Calculated properties

Compound  Method  Remark  Saddle-point electronic energy relative to the reactant asymptote on the singlet PES (step 2 of 2) [kJ mol⁻¹]
formation of RuH3(SiHCl2)(PF3)3 from RuH2(PF3)3 and SiH2Cl2 by gas-phase oxidative addition  PW6B95-D3(BJ) on a saddle from the learned potential OrbMol-v2  not checked against measurements; DFT didn't confirm this saddle  -105.2